First-principles data

Q: What does DFT (r2SCAN) give for a (100)-oriented surface of Tl₂GeSe₃ in P1̄, No. 2?
A: The adsorption energy of intact CH₄ (r²SCAN) is -0.08 eV.

Q: What does RPBE give for a (010)-oriented surface of SnCo₂As in P2₁/c, No. 14 (remark: on (010), next to Co)?
A: The dissociation barrier of adsorbed H₂ (RPBE) is 0.04 eV and the RPBE energy of H₂ fragments coadsorbed on neighboring sites is -0.10 eV.